Calculated properties

## rhombohedral AuSn2Sb (R-3m), neutral point defect H_i, 28-atom supercell
r2SCAN results
largest shift of a host atom: 0.347 Å

## triclinic Sc8RuCu2 (P-1), neutral point defect V_Sc (next to 1 Cu and 1 Ru), 33-atom supercell
r2SCAN results
largest shift of a host atom: 2.671 Å